polar o-phase (Pca21) HfO2 (010) film with 4 layers of metal ions and vacuum on both sides, bare slab, in-plane cell relaxed, areas taken before relaxation, polar axis [001] by one-shot HSE06 on r2SCAN+rVV10 orbitals and geometries (remark: this method missed its lab check; the k-mesh can miss a band edge) → ionisation energy (from the bulk band edge, mean of both faces) 8.75 eV
polar o-phase (Pca21) ZrO2 (010) film with 4 layers of metal ions and vacuum on both sides, bare slab, in-plane cell relaxed, areas taken before relaxation, polar axis [001] by HSE06 on r2SCAN+rVV10 geometries (remark: not checked against measurements; the k-mesh can miss a band edge) → ionisation energy (mean of both faces) 8.20 eV, electron affinity (mean of both faces) 3.10 eV, theoretical band gap (counting any surface states) 5.10 eV
free-standing (001) slab of monoclinic (P21/c) Hf0.5Zr0.5O2 with 6 cation layers, alternating Hf and Zr planes, -1.5% biaxial strain, clean surfaces by HSE06 on r2SCAN+rVV10 geometries (remark: this method missed its lab check; the k-mesh can miss a band edge) → ionisation energy (from the bulk band edge, face with the higher vacuum level) 8.60 eV, ionisation energy (from the bulk band edge, face with the lower vacuum level) 8.49 eV
free-standing fluorite-type CeO2 (Fm-3m) nanosheet with (100) faces and 3 cation layers, no adsorbates by HSE06 on r2SCAN+rVV10 geometries (remark: not checked against measurements; the k-mesh can miss a band edge) → ionisation energy (mean of both faces) 7.76 eV, electron affinity (mean of both faces) 4.47 eV, theoretical band gap (counting any surface states) 3.29 eV